DFT results

Within PET-OMat-S (machine-learned potential), Co$_4$CuSe$_8$ (F$\bar{4}$3m) (+0.5% biaxial strain in the (111) plane) is found to have an E$_{strain}$ of 0.245 meV per atom and an average in-plane stress (tensile positive) of 0.409 GPa. Within GGA-PBEsol, Mg2Sc2Pt3 (R-3m) (+1.5% biaxial strain in the (0001) plane) is found to have a V/N of 18.5 Å^3/atom. Within rev-vdW-DF2, Pt$_2$S$_6$V (P$\bar{3}$m1) (at 8 GPa) is found to have a V/N of 16.1 Å^3/atom. Within PBEsol+DMFT, CNbTi (P$\bar{3}$m1) (P-3m1 order with 12% unlike pairs) is found to have a maximum dynamically screened moment of a d shell in the paramagnetic state of 0.125 Bohr magnetons, a largest unscreened (instantaneous) d-shell local moment of 1.683 Bohr magnetons and a mass enhancement m*/m of 1.115. Within r²SCAN, rutile GeO$_2$ (+0.5% uniaxial strain along [100]) is found to have an E$_{strain}$ of 0.097 meV per atom and an axial stress under uniaxial loading (tensile positive) of 1.078 GPa. Hf$_4$In$_5$Zn$_2$ (P2/m) was studied in r²SCAN, where its V/N equals 20.4 Å^3/atom. Au$_2$GaSn$_2$ (Cmc2$_1$) (-2.4% uniaxial strain along [010]) was studied in LDA, where its electronic DOS in a window of about ±0.2 eV centered on the Fermi energy equals 0.260 states/eV per atom. Within LDA, 1T-PdSe$_2$ (+2% uniaxial strain along [1-100], other dimensions held) is found to have a reflectance at 589 nm of 69.09 %, a RI at 589 nm of 2.724, an optical constant k at λ = 589 nm of 4.624, a RI at 193 nm of 1.807 and an optical constant k at λ = 193 nm of 1.118. Br$_3$OV (Aem2) was studied in MS1 (remark: doubtful), where its harmonic mean of the directional hole effective masses equals 1.996 m_e. Within HSE06, CSi (P$\bar{4}$m2) (+1% biaxial strain in the (001) plane, other dimensions held) is found to have an electronic DOS in a window of about ±0.2 eV centered on the Fermi energy of 0.195 states/eV per atom. Al$_2$Ni$_3$Y (Cmmm) was studied in BEEF-vdW, where its V/N equals 15.2 Å^3/atom. Within HSE06, PbNbO3 (Pm-3m) (on the lattice of PbTiO3) is found to have an electronic DOS in a window of about ±0.2 eV centered on the Fermi energy of 0.284 states/eV per atom. AuCdKS$_2$ (P2/c) (+0.5% uniaxial strain along [100]) was studied in HSE06, where its a equals 7.018 Å, its unit cell dimension b equals 5.571 Å, its lattice parameter c equals 7.151 Å, its density equals 5.054 g/cm3, its average nearest-neighbor distance ⟨d$_{NN}$⟩ equals 2.555 Å and its shortest bond length from S to its first coordination sphere equals 2.309 Å. Within Stillinger-Weber (force field), Cd$_2$SeTe$_3$Zn$_2$ (P3m1) is found to have a bulk modulus K of 50 GPa. Within r²SCAN, Co$_2$CuPt (Pmmm) is found to have a magnetization M of 1.08 Bohr magnetons per atom. C$_{12}$H$_{16}$CdN$_2$S$_8$ (C2/m) (+1.6% biaxial strain in the (010) plane, other dimensions held) was studied in rVV10, where its average electron effective mass equals 1.69 m_e.